Computed values

According to DFT (LDA), the (100) surface of MoRh2Co (space group I4/mmm) (3.8 Å film) (remark: doubtful: it includes the strain energy of another functional's geometry) has a surface energy γ of 3.34 J/m^2.
At the vdW-DF-cx level, K2PtCl6-type K₂RuBr₆ shows a density of electronic states g(E) within roughly 0.4 eV on either side of the Fermi level of 0.489 states/eV per atom, a spin polarization ratio near the Fermi energy of -70.65 % and a largest single-site spin moment (m_max) of 1.405 Bohr magnetons.
At the DFT-r2SCAN level, Mn substituting for Ru in RuIr3 (space group P63/mmc) (1 in 6) shows a substitution energy E_sub of -1.07 eV.
At the mBEEF level, Mg₂CdZnSe₄(112̄0) (space group P3m1, No. 156) (10.4 Å film) (remark: doubtful: it includes the strain energy of another functional's geometry) shows a surface energy γ of 0.36 J/m^2.
According to DFT-HSE06, HfAu₅(100) (space group C2/m, No. 12) (8.8 Å film) has a density of electronic states g(E) within roughly 0.2 eV on either side of the Fermi level of 0.343 states/eV per atom.
According to DFT-r2SCAN, HfZrN₂ (space group P6₃/mmc, No. 194) has a density of electronic states g(E) within roughly 0.2 eV on either side of the Fermi level of 0.070 states/eV per atom.
According to DFT-r2SCAN, Al substituting for Si (site 4 of 4) in Nb4IrPd3Si4 (space group Pm) (1 in 8) has a density of electronic states g(E) within roughly 0.4 eV on either side of the Fermi level of 0.480 states/eV per atom.
According to DFT-r2SCAN, 211 MAX phase Ta₂AlC(112̄0) (7.7 Å film) has a surface energy γ of 2.99 J/m^2.
At the DFT-r2SCAN level, a neutral strontium vacancy in Sr₂NiTeO₆ (space group I4/m, No. 87) (30-atom cell) (remark: not the ground state) shows a mean outward displacement of first-shell atoms from the defect site of 0.071 Å and a max. displacement of host atoms of 0.176 Å.
According to DFT-r2SCAN, the (001) face of westerveldite (iron arsenide) (8.9 Å film) (remark: not the ground state; doubtful) has a workfunction of 4.92 eV.
At the DFT-HSE06 level, CsHg₂InSe₄(010) (space group I222, No. 23) (12.6 Å film) shows a surface energy γ of 0.09 J/m^2.
At the PET-OMat-S (machine-learned potential) level, Cu₃SnSb (space group P2₁/m, No. 11) shows a θ_D from elastic constants of 191.9 K.
According to DFT-PBEsol, a neutral praseodymium vacancy in PrRu₂Ge₂ (space group I4/mmm, No. 139) (25-atom cell) has a mean outward displacement of first-shell atoms from the defect site of 0.007 Å and a max. displacement of host atoms of 0.052 Å.
According to DFT (LDA), a thin (101̄0)-oriented layer of Rb₂NaRhBr₆ (about 13 Å thick (on the ordered crystal's own axes), with Cs for the outermost Rb) has an electron affinity of 3.74 eV.
At the DFT-PBEsol level, TaMnFeSn(110) (space group F4̄3m, No. 216) (12.9 Å film) (remark: doubtful) shows a workfunction of 4.63 eV.
At the OFR2 level, LuVO₃ perovskite shows a net magnetic moment μ of 0.40 μB/atom.
At the DFT-r2SCAN level, a neutral zirconium-on-scandium antisite defect (6-fold site) in Sc₂Zr₃Zn₂ (space group R3m, No. 160) (28-atom cell) shows a density of electronic states g(E) within roughly 0.4 eV on either side of the Fermi level of 0.692 states/eV per atom.
According to DFT-PBEsol, Si substituting for P (next to 1 B) in GaBPSb (space group Cm) (1 in 6) has a density of electronic states g(E) within roughly 0.4 eV on either side of the Fermi level of 0.116 states/eV per atom.
At the r²SCAN+SOC level, Sb substituting for Sn in Zr6IrSn2 (space group P-62m) (1 in 6) shows a density of electronic states g(E) within roughly 0.4 eV on either side of the Fermi level of 0.904 states/eV per atom.
At the DFT-r2SCAN level, Mg₂PtSn(0001) (space group P6₃/mmc, No. 194) (12.6 Å film) (remark: doubtful) shows a workfunction of 2.61 eV.
According to revPBE0, germanium at the niobium position in fergusonite lutetium niobate (1 in 4) has a computed largest spacing between adjacent energy levels near the Fermi level of 4.635 eV, a computed HOMO-LUMO gap of 0.109 eV, a total magnetic moment per cell of 1 Bohr magnetons and a largest single-site spin moment (m_max) of 0.270 Bohr magnetons.
According to HISS+SOC, LiSbS(010) (space group P2₁/m, No. 11) (19.6 Å film) (remark: doubtful) has a workfunction of 4.47 eV.
According to rVV10, a free-standing 2D crystal of Mo₂VSe₅Te (space group Cm, No. 8) (1 layer) has a net magnetic moment μ of 0.11 μB/atom.
At the DFT-r2SCAN level, the (112̄0) face of zinc metasilicate (ZnSiO₃) (space group R3m, No. 160) (9.4 Å film) shows a computed energy gap of 3.37 eV.
At the WC level, a neutral H interstitial in zircon-type ScAsO4 (space group I41/amd) (36-atom cell, from the pure elements) (remark: doubtful: it includes the strain energy of another functional's geometry) shows a ΔE_f of 0.59 eV.
According to optB88-vdW, cadmium at the zinc position (site 2 of 3) in ScHf₂Zn₉ (space group C2/m, No. 12) (1 in 27) (remark: doubtful: it includes the strain energy of another functional's geometry) has a substitution energy E_sub of 0.59 eV.
At the PET-OMAD-S (machine-learned potential) level, a neutral arsenic-on-phosphorus antisite defect (site 1 of 3) in Nb₄AsP₃ (space group Pc, No. 7) (32-atom cell, from the pure elements) shows a ΔE_f of 0.79 eV.
According to SevenNet-0 (machine-learned potential), SrNiCuSi (space group R3m, No. 160) has a Hill-averaged shear modulus G_H of 25.07 GPa, a VRH Young's modulus of 67.00 GPa, a single-crystal elastic constant C11 of 151.9 GPa, a single-crystal elastic constant C12 of 78.37 GPa, a single-crystal elastic constant C13 of 31.64 GPa and a single-crystal elastic constant C33 of 80.56 GPa.
At the mBEEF level, phosphorus at the nitrogen position (3-fold site) in BaHf₃N₄ (space group P6₃/mmc, No. 194) (1 in 24) shows a density of electronic states g(E) within roughly 0.4 eV on either side of the Fermi level of 0.264 states/eV per atom.
According to v2-sregTM, Ti₂InAl(110) (space group P4/mmm, No. 123) (8.1 Å film) has a workfunction of 4.13 eV.
At the PET-OMat-S (machine-learned potential) level, Pb5SnSe6 (space group P2/m) shows a volume per atom of 29.7 Å^3/atom.
At the DFT-r2SCAN level, a neutral gold vacancy (site 2 of 3) in PtAu₃ (space group C2/m, No. 12) (32-atom cell) shows a mean outward displacement of first-shell atoms from the defect site of -0.058 Å and a max. displacement of host atoms of 0.135 Å.